We ran r2SCAN on cubic CuNiTe (F$\bar{4}$3m) (-3% isotropic strain within the (001) plane) and found that its volume is 16.3 Å³/atom.